DFT results

The complex formed by a carbon self-interstitial and substitutional arsenic (C(i)–As(C)) in C in Fd-3m (charge 0, spin 1/2, about Cs symmetry, nucleus: C with 4 C at 1.45 to 1.58 Å, 2.22 Å from the atom with the most spin, mean of 2 alike) was studied in HSE06 (remark: its atoms moved far from the named sites), where its principal ¹³C hyperfine value (smallest in size) equals 60.3 MHz, its principal ¹³C hyperfine value (middle in size) equals 61.4 MHz, its principal ¹³C hyperfine value (largest in size) equals 77.4 MHz and its core-polarization part of the isotropic ¹³C hyperfine coupling equals -3.99 MHz.